Calculated properties

Task: estimate the DFT (PBEsol) result for tetragonal RbK4CuO2Te (P4/mmm) (remark: doubtful).
Answer: static k value 7.7